DFT results

## monoclinic ZrO2 (P21/c), Pb on Zr's site, charge +1, spin 1/2, about C1 symmetry, nucleus: Pb with 7 O at 2.09 to 2.49 Å, part of the defect, 2.49 Å from the atom with the most spin
r2SCAN on HSE06 geometries results
remark: the isotropic part lacks core polarization
isotropic hyperfine splitting constant of ²⁰⁷Pb: -388 MHz
anisotropic ²⁰⁷Pb hyperfine constant b (A∥ = a + 2b): 1.13 MHz